First-principles data

Experiment gives ZnSe (F-43m) a cohesive energy of 2.58 eV per atom (bulk 3D crystal). Experiment gives ZnSe (cubic, F-43m) a density of 5.26 g/cm³. When ZnSe (space group Fm-3m) is calculated with r2SCAN+rVV10, the density is 6.47 g/cm³, the cohesive energy is 2.74 eV/atom and the states at Fermi level is 0.233 per eV per atom. We ran r2SCAN+rVV10 on In2O2ICl (space group Pmm2) and found that its mean electron mass is 0.29 m_e. When SrMgH4 (space group Cmc21) is calculated with HSE06, the theoretical band gap is 3.7 eV. We ran PBEsol on NiRhIr (space group Imm2) and found that its density is 15.41 g/cm³ and its states at Fermi level is 1.31 per eV per atom.